HSE06 predicts that schmitterite (UTeO5) has a theoretical minimum direct band gap of 3.89 eV, a theoretical SOC-corrected band gap of 3.62 eV and a theoretical direct band gap with SOC of 3.65 eV.
r2SCAN predicts that orthorhombic Sc5Ga2Sn2 [Cmce] has a theoretical SOC-corrected band gap of 0.00 eV.
r²SCAN+SOC predicts that triclinic C10H15N9Zn [P-1] has a VB spin splitting of 0.00 meV, a coefficient α of the SOC-induced valence-band spin splitting of 0.00 eV Å, a conduction-band spin splitting of 0.00 meV and a conduction band spin splitting parameter αc of 0.00 eV Å.
r²SCAN+U predicts that monoclinic RbMn3AlO8 [Cm] has an effective mass of electrons along the crystallographic b axis of 5.5 mₑ and an electron m* (∥ a) of 14 mₑ.
r2SCAN predicts that hexagonal LaCo6Sn6 [P6/mmm] has a volume scaling exponent of the magnetic moment of 1.03 and a bulk modulus of 107 GPa.
r2SCAN predicts that tetragonal Ni7SbP2 [I4/mmm] has an absorption cross section per unit volume of a small sphere in water from 400 to 700 nm of 20 μm²/μm³ and an absorption cross section per unit volume of a small sphere in water from 700 to 1350 nm of 6.3 μm²/μm³.
r2SCAN gives Y2Au3In [Fmmm] a cell volume per atom of 22.1 Å3/atom.
r²SCAN+U+rVV10 gives triclinic FePtCl6·6H2O [P-1] an E above hull of 0.0 meV/atom, a mass density of 2.92 g/cm³ and a SOC-corrected formation energy of -1.044 eV atom⁻¹. When FePtCl6(H2O)6 (R-3) is measured, the density is 2.714 g/cm³ (given as specific gravity).
r²SCAN+U+rVV10 predicts that CrPaCl6 [C2/m] has a local magnetic moment on Cr of 3.44 μB and a local magnetic moment on Pa of 0.97 μB.
r²SCAN+rVV10 gives tetragonal LaSbOSe2 [P4/nmm] a mass density of 6.04 g/cm³.
r2SCAN predicts that monoclinic Ca3Cd2O5 [C2/m] has an E above hull of 0.0 meV/atom, an atomisation energy per atom of 4.71 eV atom⁻¹ and a mass density of 5.26 g/cm³.
r2SCAN gives orthorhombic HfNiRhCu [Pmmm] an ωp of 2.77 eV, a root mean square (RMS) electron velocity on the Fermi surface of 4.12 ×10⁵ m/s, a ρ0 × λ of 35.1 ×10⁻¹⁶ Ω m², a smallest principal plasma frequency of 2.56 eV, a plasma frequency along the direction where it is highest of 2.99 eV and a ρ × λ (best axis) of 31.3 ×10⁻¹⁶ Ω m².
r²SCAN+U predicts that La2CoMnO6 [C2/m] has a magnitude of the Co quadrupole coupling constant of 108 MHz, a highest zero-field quadrupole resonance frequency of the Co nuclei of 23.1 MHz, a zz component of the Mn electric-field-gradient tensor in its principal axis system of -0.29 ×10²¹ V/m², a ηQ(Mn) of 0.90, a magnitude of the Mn quadrupole coupling constant of 2.31 MHz and a highest zero-field quadrupole resonance frequency of the Mn nuclei of 0.621 MHz.
r²SCAN+rVV10 gives rhombohedral Tl2O [R-3m] an electron effective mass mn* (density of states) of 0.81 mₑ, a Nc at 300 K of 1.8e+19 cm^-3, an energy separation to the next conduction band of 0.18 eV, an effective mass of a hole (m*h) of 0.39 mₑ, an effective hole mass for density of states calculations of 3.8 mₑ and an effective density of states at the valence band edge at 300 K of 1.8e+20 cm^-3.
r2SCAN predicts that tetragonal Pd9ZnAl2 [P4/mmm] has a Pd-4d N(EF) per eV per Pd atom of 0.87, a Zn-3d N(EF) per eV per Zn atom of 0.015 and an Al-3p N(EF) per eV per Al atom of 0.13.
r2SCAN gives monoclinic Am6Mg7H26 [C2/m] a cell volume per atom of 11.1 Å3/atom.
r2SCAN gives Ta4Mn5Al [P4/mmm] a Ta-5d N(EF) per eV per Ta atom of 0.23, a Mn-3d N(EF) per eV per Mn atom of 0.24 and an Al-3p N(EF) per eV per Al atom of 0.17.
r²SCAN+rVV10 predicts that orthorhombic C6H10N2O4 [Ibam] has an enthalpy of formation of -0.52 eV atom⁻¹.
r²SCAN+rVV10 predicts that triclinic C3H10N10O [P-1] has an enthalpy of formation of -0.06 eV atom⁻¹.
r2SCAN gives tetragonal Cr2Pu3N6 [I4/mmm] a N 2p orbital occupancy per atom of 3.9 and an occupied N 2p band center relative to the Fermi level of -3.89 eV.
r²SCAN+U predicts that triclinic NiV2(PO4)3 [P-1] has a hole mass 4° off [101] of 3.8 mₑ, a hole mass 20° off [11−1] of 7.0 mₑ and a hole mass 19° off [1−10] of 13 mₑ.
r2SCAN gives orthorhombic ZrFe6Al6 [Immm] a Fermi-level density of states of 0.45 per eV per atom.
r²SCAN+U gives monoclinic Sr2CrMoO6 [C2/m] an energy separation to the next valence band of the same spin of 0.90 eV.
r2SCAN gives orthorhombic Zr6NbZn5 [Immm] a Fermi-level density of states of 0.88 per eV per atom.
r2SCAN gives Sr2Ca3Mg [Cmmm] (remark: metallic, and in good metals electrons carry most of the heat) a ratio of bulk modulus to shear modulus of 1.95, a longitudinal wave speed cL of 3.68 km/s, a shear wave velocity of 2.03 km/s, an average sound velocity of 2.27 km/s, a TD of 192 K and a κL,min of 0.35 W/m·K.
r2SCAN gives tetragonal Hf2RuAu3 [P4mm] an imaginary part of the interband dielectric function at 3 eV of 25 and an imaginary part of the interband dielectric function at 5 eV of 11.
r2SCAN predicts that rhombohedral ordered Ba0.5Sr0.5O [R-3m] has an E above hull of 23 meV/atom, an atomisation energy per atom of 5.22 eV atom⁻¹ and a mass density of 5.57 g/cm³.
r2SCAN gives hexagonal LaAgZn3 [P63/mmc] an energy width ΔE of the hyperbolic window of 0.00 eV and a mean imaginary part of the interband dielectric function from 800 to 2500 nm of 47.
r2SCAN predicts that triclinic Cu2WO4 [P-1] has a cohesive energy including spin-orbit coupling of 5.30 eV atom⁻¹.
r²SCAN+U gives triclinic Na4MgNi4O10 [P1] a VBM offset between the two spin channels of 0.84 eV and an energy of the other spin channel's band edge above the conduction band minimum of 0.29 eV.
r2SCAN predicts that tetragonal Li4CdAl3 [P-4m2] has a colour parameter L* of 78, an a* coordinate in CIELAB color space of 0.00, a CIE b* of -7 and a C*ab of 7.
r²SCAN+rVV10 gives Ho2Sb5 [P21/m] an imaginary part of the interband dielectric function at 0.5 eV of 41, an imaginary part of the interband dielectric function at 0.75 eV of 38, an imaginary part of the interband dielectric function at 1 eV of 34, an imaginary part of the interband dielectric function at 1.25 eV of 33, an imaginary part of the interband dielectric function at 1.5 eV of 28 and an imaginary part of the interband dielectric function at 2 eV of 24.